AK13 gives GaAl2P3 (No. 44) ((001) in-plane biaxial strain of +3%, no out-of-plane cell relaxation) a calculated band gap of 2.7 eV.